compound	symmetry	case	functional	remark	result
MgWSe₄	P2/c	-	DFT-r2SCAN	-	cell volume per atom 24 Å³ per atom
Ca₂Ni₂Ge	-	(100)-oriented film, around 9 Å in thickness, indices relative to the ordered structure's axes, outermost Ca exchanged for Li	DFT-HSE06	-	N(E) within ~0.2 eV of E_F 0.419 states/eV per atom
Nb4InGaB2	P-6m2	-	WC	-	N(E) within ~0.4 eV of E_F 0.340 states/eV per atom
(010) Nb₃AsP₂ surface	Fdd2	t_film = 7.1 Å	DFT-HSE06	-	IP 4.1 eV
NbPd₆Cu	P4/mmm	Co(Cu), sublattice concentration 1/4	DFT-PBEsol	-	ΔE_sub 0.7 eV
YMn2Si	R3m	(11-20) surface, 7.7 Å film	DFT-PBEsol	doubtful	work function φ 4.0 eV
Ti₆O₂N	P4₂/mnm	-	HSE12s	-	computed band gap 0.0 eV
(110) Cs₂RbFeF₆ surface	Fm3̄m	t_film = 13.0 Å	DFT-PBEsol	-	surface energy γ 0.3 J/m2
Ti4InSiC2	P-6m2	Ge substituting for C, 1 in 8	r2SCAN+SOC	doubtful: it includes the strain energy of another functional's geometry	ΔE_sub 3.9 eV
(110) MgLa₂O₄ surface	Cmce	t_film = 7.5 Å	DFT-HSE06	-	surface energy γ 1.3 J/m2
TiTaPt₂AlCu₃	Pmm2	-	DFT-PBEsol	-	N(E) within ~0.4 eV of E_F 0.614 states/eV per atom
TiTaMoRh	F-43m	(110) surface, 4.4 Å film	HSEsol+SOC	doubtful: it includes the strain energy of another functional's geometry	surface energy γ 2.9 J/m2